DFT results

With DFT (r2SCAN), we obtain for Nb₂WMo₂ (Fmm2) a D(E) averaged from about 0.4 eV below to about 0.4 eV above E_F of 0.599 states/eV per atom.